Calculated properties

DFT (r2SCAN) run on Rh₂CoAl₃ in Cmmm, #65 finished: volumetric mass density = 7.591 g cm⁻³, average nearest-neighbor distance = 2.504 Å, unit-cell parameter a = 4.144 Å, unit cell dimension b = 12.41 Å, cell parameter along the c axis = 2.940 Å, mean Rh-site bond distance (CN = 14) = 2.717 Å
DSH run on ordered SrSe₀.₂₅Te₀.₇₅ in Cmmm, #65, +2.4% uniaxial strain along [100], other dimensions held finished: calculated direct gap E_g,dir = 2.954 eV
SCAN run on TiW₂Al₆ in C222, #21 finished: density of electronic states g(E) within roughly 0.2 eV on either side of the Fermi level = 0.760 states/eV per atom
SevenNet-0 (machine-learned potential) run on HfNiSi₂ in Pmn2₁, #31 finished: bulk modulus = 153 GPa
DFT (PBEsol) run on K2SnSeTe in P21/m, +2.25% uniaxial strain along [010] finished: average volume per atom = 38.5 A^3/atom
DFT (PBEsol) run on Nb₂Os₃Sn₂ in R3m, #160, -2% uniaxial strain along [0001] finished: E_strain = 6.111 meV/atom, uniaxial stress (tension positive) = -5.577 GPa
RPA@r2SCAN run on MoCu₃ in Fm3̄m, #225 finished: ΔH_f = 0.35 eV per atom
TASK run on LiCdBN₂ in I4̄m2, #119 finished: hole effective mass m_h* harmonically averaged over directions = 0.919 mₑ
optPBE-vdW run on EuCu₄P₃ in P4/mmm, #123 finished: density of electronic states g(E) within roughly 0.2 eV on either side of the Fermi level = 0.442 states/eV per atom, spin polarization near the Fermi level = 40.74 %, maximum local spin moment = 6.492 μB
rev-vdW-DF2 run on VTaCTe₂ in P3m1, #156 finished: calculated bandgap energy = 0.00 eV
HSE03 run on Pt₃In in I4/mmm, #139, +2.4% uniaxial strain along [110], other dimensions held finished: density of electronic states g(E) within roughly 0.2 eV on either side of the Fermi level = 0.644 states/eV per atom, average v_F = 4.518 10⁵ m/s, E_strain = 7.588 meV/atom, uniaxial stress (tension positive) = 5.851 GPa
DFT (PBEsol) run on Sc₂Fe₃Ir in R3̄m, #166, spins up-up-down finished: average nearest-neighbor distance = 2.580 Å